Task: estimate the LAK on r²SCAN geometries result for an O atom (neighbours Ga at 1.82 Å (which has 4 O), In at 2.10 Å (4 O), In at 2.23 Å (5 O); 3.16 Å from the defect) at an O vacancy (charge +2; the missing O was bonded to 1 In and 2 Zn; nearest metals In at 2.3 Å, Zn at 2.5 Å, Zn at 2.8 Å, Ga at 3.2 Å and Ga at 3.4 Å) in InGaZnO4 (amorphous, low density, 4.75 g/cm³) (remark: such values missed their lab check; a learned potential made the glass).
Answer: quadrupole coupling C_Q of ¹⁷O 4.19 MHz and field-gradient asymmetry η 0.30